Q: What does M06-SX give for HfFe2Ge (Fm-3m)?
A: The volume per atom is 13 Å³/atom.

Q: What does TM give for Au3In2 (P-3m1) (+1.6% biaxial strain in the (10-10) plane, other dimensions held)?
A: The mean density of states in a window of roughly ±0.2 eV centred on E_F is 0.285 states/eV per atom.

Task: estimate the GGA-PBEsol result for L12 Ni₃Pt (No. 221) (ε_biax = +1% in the (111) plane).
Answer: orbital magnetic moment μ_L of the most magnetic species 0.026 μB, E_strained − E_unstrained 3.168 meV atom⁻¹ and average in-plane stress (tensile positive) 4.454 GPa

Q: What does r²SCAN give for IrO₆RbSb (No. 149) (under +1.8% shear between [112̄0] and [0001])?
A: The net magnetic moment μ is 0.3 Bohr magnetons per atom.

Q: What does MACE-MPA-0 (machine-learned potential) give for Ni6CuGe (P-6m2) (remark: without LO-TO splitting)?
A: The highest-frequency Γ mode without LO–TO splitting is 271 1/cm.

Task: estimate the PBEsol+DMFT result for AsCuSe₄ (No. 12).
Answer: largest long-lived d-shell local moment in the paramagnetic state 0.012 μB, largest instantaneous d-electron local moment 0.473 μB and mass enhancement factor 1.004

Q: What does TM give for Hf₄MoSi₃ (No. 140)?
A: The calculated bandgap energy is 0.0 eV.

Task: estimate the MACE-MPA-0 (machine-learned potential) result for LiPt₂V (No. 123).
Answer: incompressibility 132 GPa

Task: estimate the GGA-PBEsol result for Ta4ZnGaC2 (P-6m2).
Answer: mean density of states in a window of roughly ±0.2 eV centred on E_F 0.342 states/eV per atom

Task: estimate the GGA-PBEsol result for Hf2Pt2Co2ZnGa (P-4m2) (+1.5% uniaxial strain along [110]).
Answer: lattice parameter a 4.392 angstrom, cell parameter along the c axis 6.098 angstrom, mass density 14.12 g/cc, average nearest-neighbor distance ⟨d_NN⟩ 2.670 angstrom, shortest bond length from Hf to its first coordination sphere 2.666 angstrom and first-shell Hf bond distance (max.) 2.680 angstrom

Q: What does MS-B86bl give for Ag₃NiPt₄ (No. 156) (remark: doubtful)?
A: The net magnetic moment μ is 0.2 Bohr magnetons per atom.

Task: estimate the DD-PBE0 result for sodium hexafluoroscandate (No. 225).
Answer: strong-absorption onset (α = 10 μm⁻¹) 12.07 eV, spectral reflectance at 589 nm 1.628 %, refractive index at 589 nm 1.292, extinction coefficient at 589 nm 0.000, refractive index at 193 nm 1.328 and extinction coefficient at 193 nm 0.000
Measurements on Na3ScF6 (β, P21/c) find a refractive index of 1.368 (at 589 nm, in the basal plane).

Task: estimate the r2SCAN+rVV10 result for Br₂Cl₄Sn₃ (No. 164).
Answer: calculated minimum direct band gap 2.534 eV

Q: What does GGA-PBEsol give for AuBi₂F₈ (No. 12)?
A: The volume per atom is 14 Å³/atom.

Q: What does MS1 give for MgCu2SnS4 (I-42m) (remark: doubtful: it includes the strain energy of another functional's geometry)?
A: The enthalpy of formation is -0.6 eV per atom.

Q: What does r²SCAN give for In2Ga3As2Bi3 (Imm2)?
A: The volume per atom is 31 Å³/atom.